- Ca$_6$Ge$_2$NF in Fm$\bar{3}$m, free holes: r2SCAN + spin-orbit coupling (remark: The undoped crystal's own electrons and holes change the coefficient by 10 μV/K or more up to 10¹⁸ per cm³ at 600 K and up to 10¹⁹ at 900 K, and the second set's often at heavier doping and lower temperature too. Those values hang on the gap, and on giving electrons and holes the same relaxation time. r2SCAN usually makes a gap too narrow. HSE06 gives these bands a gap of 0.66 eV) Seebeck coefficient (1e+18 cm⁻³ doping, 600 K) 354 μV K⁻¹, Seebeck coefficient (1e+19 cm⁻³ doping, 600 K) 284 μV K⁻¹, Seebeck coefficient (1e+20 cm⁻³ doping, 600 K) 137 μV K⁻¹, Seebeck coefficient (1e+21 cm⁻³ doping, 600 K) 53 μV K⁻¹
- MgZnSe2 in Pmn21, holes: HSE06 + spin-orbit coupling Seebeck coefficient (1e+18 cm⁻³ doping, 600 K) 630 μV K⁻¹, Seebeck coefficient (1e+19 cm⁻³ doping, 600 K) 432 μV K⁻¹, Seebeck coefficient (1e+20 cm⁻³ doping, 600 K) 241 μV K⁻¹, Seebeck coefficient (1e+21 cm⁻³ doping, 600 K) 89 μV K⁻¹
- Dy$_3$InC in Pm$\bar{3}$m, conduction-band electrons: DFT-HSE06 Seebeck coefficient (1e+18 cm⁻³ doping, 600 K) -27 μV K⁻¹, Seebeck coefficient (1e+19 cm⁻³ doping, 600 K) -29 μV K⁻¹, Seebeck coefficient (1e+20 cm⁻³ doping, 600 K) -46 μV K⁻¹, Seebeck coefficient (1e+21 cm⁻³ doping, 600 K) -55 μV K⁻¹
- NH$_4$AsO$_2$ in P2$_1$/c, free holes: r2SCAN + spin-orbit coupling Seebeck coefficient (1e+18 cm⁻³ doping, 600 K) 759 μV K⁻¹, Seebeck coefficient (1e+19 cm⁻³ doping, 600 K) 560 μV K⁻¹, Seebeck coefficient (1e+20 cm⁻³ doping, 600 K) 362 μV K⁻¹, Seebeck coefficient (1e+21 cm⁻³ doping, 600 K) 167 μV K⁻¹
- Li$_2$MgSi in P$\bar{4}$3m, free holes: HSE06 + spin-orbit coupling Seebeck coefficient (1e+18 cm⁻³ doping, 600 K) 338 μV K⁻¹, Seebeck coefficient (1e+19 cm⁻³ doping, 600 K) 446 μV K⁻¹, Seebeck coefficient (1e+20 cm⁻³ doping, 600 K) 261 μV K⁻¹, Seebeck coefficient (1e+21 cm⁻³ doping, 600 K) 88 μV K⁻¹
- Sr$_2$WO$_5$ in Pnma, free holes: r2SCAN + spin-orbit coupling Seebeck coefficient (1e+18 cm⁻³ doping, 600 K) 805 μV K⁻¹, Seebeck coefficient (1e+19 cm⁻³ doping, 600 K) 606 μV K⁻¹, Seebeck coefficient (1e+20 cm⁻³ doping, 600 K) 409 μV K⁻¹, Seebeck coefficient (1e+21 cm⁻³ doping, 600 K) 215 μV K⁻¹
- CuCl in Pa-3, electrons: HSE06 + spin-orbit coupling Seebeck coefficient (1e+18 cm⁻³ doping, 600 K) -428 μV K⁻¹, Seebeck coefficient (1e+19 cm⁻³ doping, 600 K) -236 μV K⁻¹, Seebeck coefficient (1e+20 cm⁻³ doping, 600 K) -83 μV K⁻¹
- αII-VO(PO$_4$), conduction-band electrons: HSE06 + spin-orbit coupling (remark: The electrons are so heavy that they may hop rather than move in bands, which the calculation assumes) Seebeck coefficient (1e+18 cm⁻³ doping, 600 K) -837 μV K⁻¹, Seebeck coefficient (1e+19 cm⁻³ doping, 600 K) -639 μV K⁻¹, Seebeck coefficient (1e+20 cm⁻³ doping, 600 K) -440 μV K⁻¹, Seebeck coefficient (1e+21 cm⁻³ doping, 600 K) -244 μV K⁻¹